First-principles data

Formula; Case; Method; Remark; Log10 of an upper bound on the high-pressure rate constant in s⁻¹ (200 °C); Log10 of an upper bound on the high-pressure rate constant in s⁻¹ (300 °C); Log10 of an upper bound on the high-pressure rate constant in s⁻¹ (400 °C)
gas-phase reaction AlMeCl2(OH2) → AlMeCl2 + H2O; -; a collision-limit estimate on r²SCAN-D4//PBE0-D3(BJ); not checked against measurements; 6.0; 7.9; 9.2
gas-phase reaction NbF5(OH2) → NbF5 + H2O; -; a collision-limit estimate on r²SCAN-D4//PBE0-D3(BJ); not checked against measurements; 8.0; 9.4; 10.4
gas-phase reaction BH2I → BHI + H; -; a collision-limit estimate on r²SCAN-D4//PBE0-D3(BJ); not checked against measurements; -28.5; -20.6; -15.0
the gas-phase reaction AlH2(NiPr2) → AlH2 + NiPr2; -; a collision-limit estimate on r²SCAN-D4//PBE0-D3(BJ); not checked against measurements; -20.5; -13.6; -8.8
the gas-phase reaction SiEt(OMe)3 → SiEt(OMe)2 + OMe; -; a collision-limit estimate on ωB97M(2)//PBE0-D3(BJ); not checked against measurements; -37.0; -27.2; -20.2
the gas-phase reaction SeCl(NEtMe) → SeCl + NEtMe; -; a collision-limit estimate on CCSD(T)//PBE0-D3(BJ); not checked against measurements; -7.1; -2.6; 0.6
gas-phase reaction AgCl(PMe3) → AgCl + PMe3; -; a collision-limit estimate on r²SCAN-D4//PBE0-D3(BJ); not checked against measurements; -4.2; -0.3; 2.3
gas-phase reaction [GaI]2 → 2 GaI; -; a collision-limit estimate on ωB97M-V//PBE0-D3(BJ); not checked against measurements; 8.8; 10.1; 11.0
gas-phase reaction NiCl2(SMe2) → NiCl2 + Me2S; -; a collision-limit estimate on ωB97M-V//PBE0-D3(BJ); not checked against measurements; 5.2; 7.2; 8.6
gas-phase reaction BMe2(OH) → BMe(OH) + Me; -; a collision-limit estimate on PBE0-D3(BJ); not checked against measurements; -27.9; -19.8; -14.1
gas-phase reaction BFCl2 → BFCl + Cl; -; a collision-limit estimate on PBE0-D3(BJ); not checked against measurements; -37.5; -28.0; -21.3
the gas-phase reaction Li(guan) → Li + guan; guan: N,N'-diisopropyl-2-dimethylamidoguanidinato; a collision-limit estimate on ωB97M-V//PBE0-D3(BJ); not checked against measurements; -23.5; -16.4; -11.5
gas-phase reaction AuCl(PF3) → AuCl + PF3; -; a collision-limit estimate on r²SCAN-D4//PBE0-D3(BJ); not checked against measurements; -9.7; -4.8; -1.4
gas-phase reaction Ga(triaz) → Ga + triaz; triaz: 1,3-diisopropyltriazenido; a collision-limit estimate on ωB97M-V//PBE0-D3(BJ); "not checked against measurements; unsure, as CCSD(T) disagrees"; -19.9; -13.4; -8.9
the gas-phase reaction SnMe3(NMe2) → SnMe3 + NMe2; -; a collision-limit estimate on CCSD(T)//PBE0-D3(BJ); not checked against measurements; -10.9; -5.6; -2.0
gas-phase reaction Hf(SiMe3)Cl3 → HfCl3 + SiMe3; -; a collision-limit estimate on r²SCAN-D4//PBE0-D3(BJ); not checked against measurements; -7.2; -2.6; 0.6